compound	space group	case	method	remark	result
Sn3Ge3Se4Te2	Cm	point defect Bi_Te (next to 4 Ge and 2 Sn), substitution level 1/6	PBEsol	doubtful	energy of substitution 1.04 eV
Sc2Au4ZnGa(11-20) slab	R-3m	9.2-Å-thick slab	PBEsol	-	surface formation energy 1.15 J m⁻²
In2Ga4As3Sb3(10-10) slab	P31m	12.7-Å-thick slab	r2SCAN	-	mean NN distance 2.525 angstrom; separation of the film's two opposite outermost atomic planes 11.35 angstrom; minimum nearest-neighbour distance 2.400 angstrom
Ga2O3(100) slab	Pbcn	14.7-Å-thick slab	HSE06	-	mean NN distance 1.909 angstrom; separation of the film's two opposite outermost atomic planes 13.18 angstrom; minimum nearest-neighbour distance 1.842 angstrom
Ta8V(100) slab	I4/mmm	9.7-Å-thick slab	PBEsol	-	surface formation energy 2.66 J m⁻²
Na6CdGe2	C2/m	point defect Va_Ge[0], 36-atom supercell	PBEsol	doubtful: the cell isn't fully relaxed	electronic DOS in a window of about ±0.4 eV centered on the Fermi energy 0.278 states/eV per atom
Y5GaGe3	Cm	-	optB88-vdW	doubtful: it includes the strain energy of another functional's geometry	ΔE_f -0.80 eV/atom
TlCu2InCl6	R-3	Ge substituting for In, 1 in 4	PBEsol	-	calculated largest gap near E_F 1.121 eV; calculated occupied-unoccupied gap 0.000 eV